{"formula": "IrAgCu2 intermetallic", "sg": "P4/mmm", "case": "under an applied pressure of 10 GPa", "xc": "r²SCAN", "remark": "without LO-TO splitting", "highest optical phonon frequency at Γ [1/cm]": 251}
{"formula": "barium oxide BaO3", "sg": "Aea2", "case": "under an applied pressure of 5 GPa", "xc": "HSE", "remark": "without LO-TO splitting", "highest optical phonon frequency at Γ [1/cm]": 987}
{"formula": "AlInB2P4", "sg": "Pmm2", "case": "under an applied pressure of 2.5 GPa", "xc": "PET-OMat-S (machine-learned potential)", "remark": "without LO-TO splitting", "highest optical phonon frequency at Γ [1/cm]": 654}
{"formula": "trigonal selenium", "xc": "rVV10", "remark": "doubtful: it relaxed to a cell whose proportions differ from the given one's by over 8%; without LO-TO splitting", "highest optical phonon frequency at Γ [1/cm]": 193, "experiment": "highest zone-centre phonon 237 cm⁻¹ (trigonal selenium, single crystal, A1, Raman)"}
{"formula": "Ti3RePd2 intermetallic", "sg": "P4/mmm", "case": "with the lattice vectors of Ti3ReNi2", "xc": "r²SCAN", "remark": "without LO-TO splitting", "highest optical phonon frequency at Γ [1/cm]": 336}
{"formula": "ordered Cd0.75Hg0.25S", "sg": "P3m1", "xc": "GGA-PBEsol", "remark": "without LO-TO splitting", "highest optical phonon frequency at Γ [1/cm]": 293}
{"formula": "zinc silicon arsenide (ZnSiAs2)", "sg": "R3m", "case": "biaxial ε∥ = -2%, (11-20) plane", "xc": "PET-MAD-S 1.6 (machine-learned potential)", "remark": "without LO-TO splitting", "highest optical phonon frequency at Γ [1/cm]": 464}
{"formula": "ZnSc2O", "sg": "R3m", "xc": "r²SCAN", "remark": "without LO-TO splitting", "highest optical phonon frequency at Γ [1/cm]": 415}
{"formula": "Ga3InN3As", "sg": "Cm", "case": "biaxial ε∥ = +1%, (010) plane", "xc": "PET-OMat-S (machine-learned potential)", "remark": "without LO-TO splitting", "highest optical phonon frequency at Γ [1/cm]": 564}
{"formula": "WNbSSe3", "sg": "P3m1", "xc": "rVV10", "remark": "without LO-TO splitting", "highest optical phonon frequency at Γ [1/cm]": 362}
{"formula": "ScZrN2", "sg": "R-3m", "xc": "GGA-PBEsol", "remark": "without LO-TO splitting", "highest optical phonon frequency at Γ [1/cm]": 582}
{"formula": "VAg3S2Se2", "sg": "Cmm2", "xc": "r²SCAN+D3(BJ)", "remark": "without LO-TO splitting", "highest optical phonon frequency at Γ [1/cm]": 398}
{"formula": "AgNCO", "sg": "Cmcm", "case": "+1.6% biaxial strain in the (010) plane", "xc": "HSE06+D3", "remark": "doubtful: it relaxed to a cell whose proportions differ from the given one's by over 8%; without LO-TO splitting", "highest optical phonon frequency at Γ [1/cm]": 2283}
{"formula": "ordered Mg0.25Zn0.75S", "sg": "Pmm2", "xc": "r²SCAN", "remark": "without LO-TO splitting", "highest optical phonon frequency at Γ [1/cm]": 375}
{"formula": "Zn2CdS2Se", "sg": "I-4m2", "xc": "GGA-PBEsol", "remark": "without LO-TO splitting", "highest optical phonon frequency at Γ [1/cm]": 307}
{"formula": "Sc4CN", "sg": "P2/m", "xc": "GGA-PBEsol", "remark": "without LO-TO splitting", "highest optical phonon frequency at Γ [1/cm]": 567}